According to LAK ΔSCF on r2SCAN geometries, a Zn atom (neighbours O at 1.90, 1.96 and 1.97 Å; H at 1.70 Å; nearest metal Zn at 2.66 Å; 1.7 Å from the defect) at an O vacancy with one H 2.3 Å away (charge -1; as H on metal; the missing O was bonded to 2 In and 1 Zn; the metals nearest to the vacant site are In at 1.6 Å, In at 1.8 Å, Zn at 2.3 Å, Zn at 2.8 Å and Zn at 3.3 Å) in amorphous In-Ga-Zn oxide (In:Ga:Zn = 2:1:2) (remark: not checked against measurements; a learned potential made the glass; metals trap two of the electrons, and in HSE06 such forms are almost never as stable as charge +1; without the cell's charged background, about 0.2 eV higher per unit of positive charge) has a Zn 2p XPS binding energy shift vs. the mean over Zn atoms in the defect-free film of -0.11 eV.
At the r2SCAN on HSE06 geometries level, manganese on the zirconium site in monoclinic ZrO$_2$ (#14) (charge +1, spin 2, about C1 symmetry, nucleus: Mn with 6 O at 1.83 to 2.05 Å, part of the defect and with the most spin) (remark: transition-metal guests' couplings missed their lab check; the orbital term is left out, and may be large) shows an isotropic part of the manganese-55 hyperfine interaction of -86.3 MHz and a dipolar part T of the ⁵⁵Mn hyperfine interaction (A∥ = a$_{iso}$ + 2T) of 5.18 MHz.
According to HSE06 ΔSCF on r2SCAN+rVV10 geometries, a C atom (in C2H5Zn; bonded to 2 H, C and Zn) of reacted ZnEt2 (split into C2H5Zn (on Ge and O) and C2H5 (on Si)) on Si$_{0.5}$Ge$_{0.5}$(100) surface with OH bound to the Si atom and H to the Ge atom of each dimer, on alternating sides of the row (at a coverage of 0.82/nm²) (remark: its lab check passed, but had no case like this; one random arrangement of the alloy; other products may be lower) has a C 1s BE (vs. E$_{vac}$ of the adsorbate-free surface, one-point calibration to experiment) of 288.30 eV.
At the RPBE on r2SCAN geometries level, one impact of a neutral 50 eV Ne atom on clean (-111) surface of monoclinic HfO$_2$ (perpendicular impact, aimed 0.80 Å laterally from an O atom 1.2 Å beneath the top and 1.59 Å from a Hf atom 1.2 Å beneath the top, 0 K slab, at the instant of greatest force on the projectile) (remark: not checked against measurements; one trajectory, not a mean) shows a potential energy relative to the slab at rest and the projectile at infinity of 18.23 eV.